r2SCAN gives Ba2Pd7 (space group R-3m) an electronic DOS at the Fermi energy of 0.73 per eV per atom.

r2SCAN gives FeCo₄Ni₄ (space group I4/mmm, no. 139) an electronic DOS at the Fermi energy of 0.96 per eV per atom.

r2SCAN gives Nb₅Ga₃ (space group I4/mcm, no. 140) an electronic DOS at the Fermi energy of 0.52 per eV per atom.

r2SCAN predicts that Hf4CoGe (space group P4/mcc) has an electronic DOS at the Fermi energy of 1.13 per eV per atom.